Task: estimate the WC result for BaMgSbH (P4/nmm).
Answer: volume 24.5 Å³/atom

Q: What does HSE06 give for MgIr2CoC (P4/mmm)?
A: The calculated band gap is 0.00 eV.

Task: estimate the LDA result for CrB2 (chromium boride) (Cmmm) (spins up-up-down-down) (remark: doubtful: it includes the strain energy of another functional's geometry).
Answer: energy relative to the parallel start -13.31 meV per Cr atom

Q: What does r2SCAN give for intermetallic Nb5CoZn4 (P4/mmm)?
A: The density of states within about 0.2 eV of the Fermi level is 0.608 states/eV per atom, the spin polarisation near the Fermi level is -6.62 %, the shear modulus (Hill average) is 69.04 GPa, the Young's modulus (Hill average) is 179.8 GPa, the elastic constant C11 is 236.7 GPa and the elastic constant C12 is 95.06 GPa.